DFT results

Q: What does SevenNet-l3i5 (machine-learned potential) give for In2Ga3As3Sb2 [R3m]?
A: The ΔHf is -0.17 eV per atom.

Q: What does GGA-PBEsol give for Al2AsP [Pmc21, #26]?
A: The ΔHf is -0.50 eV per atom.

Task: estimate the GGA-PBE result for 1H-AlCaSi [P-6m2, #187].
Answer: ΔHf -0.38 eV per atom

Task: estimate the PET-OMat-S (machine-learned potential) result for AsPTa2 [Imm2, #44].
Answer: ΔHf -0.72 eV per atom

Task: estimate the PW91 result for B1 HfN (remark: doubtful: it includes the strain energy of another functional's geometry).
Answer: ΔHf -1.72 eV per atom
Measurements on it find a formation enthalpy of -369.4 kJ/mol, or -1.914 eV/atom (NaCl type).

Q: What does GGA-PBE give for Zr10CuAuSn6 [P-31m]?
A: The ΔHf is -0.57 eV per atom.

Task: estimate the PET-MAD-S 1.6 (machine-learned potential) result for CrB-type GeY.
Answer: ΔHf -0.99 eV per atom

Q: What does r²SCAN give for NbO7Y3 [Cmcm, #63]?
A: The ΔHf is -3.69 eV per atom.

Task: estimate the PBE+D3 result for AlGa3Sb4 [P-43m].
Answer: ΔHf -0.17 eV per atom

Task: estimate the GGA-PBEsol result for Li4N2Sr [I41/amd, #141].
Answer: ΔHf -0.51 eV per atom

Q: What does vdW-DF-cx give for Ge3O8Sn [Immm, #71] (remark: doubtful: it includes the strain energy of another functional's geometry)?
A: The ΔHf is -1.78 eV per atom.

Q: What does PBEsol+D3 give for Cd2ClP [P3m1, #156]?
A: The ΔHf is -0.33 eV per atom.

Task: estimate the PET-OMAD-S (machine-learned potential) result for C6HfIn3Zr2 [Pm, #6].
Answer: ΔHf 0.38 eV per atom

Task: estimate the vdW-DF result for In3Ga2Al3P3N5 [Cm].
Answer: ΔHf -0.42 eV per atom

Q: What does MACE-MPA-0 (machine-learned potential) give for GeSiW [Pmmn, #59]?
A: The ΔHf is -0.15 eV per atom.

Task: estimate the LDA result for chalcopyrite AgGaSe2.
Answer: ΔHf -0.41 eV per atom
As measured, it has a formation enthalpy of -239.4 kJ/mol, or -0.6203 eV/atom (298 K, EMF).

Task: estimate the SevenNet-0 (machine-learned potential) result for AgAu5In2O4 [Pm, #6].
Answer: ΔHf -0.30 eV per atom

Q: What does LDA give for Cd2SeTe2Zn [Imm2, #44]?
A: The ΔHf is -0.42 eV per atom.

Q: What does LDA give for a sheet of GeS4Se4Sn3 [P3m1, #156] (1 layer) (remark: doubtful: it includes the strain energy of another functional's geometry)?
A: The ΔHf is -0.30 eV per atom.

Q: What does GGA-PBE give for Al3AsP2 [Cm, #8]?
A: The ΔHf is -0.61 eV per atom.

Task: estimate the GGA-PBE result for Ge3Si4Sn [P21/m, #11].
Answer: ΔHf 0.08 eV per atom

Task: estimate the SevenNet-l3i5 (machine-learned potential) result for Ba3GeO5 [I4/mcm, #140].
Answer: ΔHf -2.48 eV per atom

Task: estimate the MACE-MPA-0 (machine-learned potential) result for Ba2HfO6Ti [Fm-3m, #225].
Answer: ΔHf -3.37 eV per atom

Task: estimate the PET-MAD-S 1.6 (machine-learned potential) result for CsF2K [P4/mmm, #123].
Answer: ΔHf -2.86 eV per atom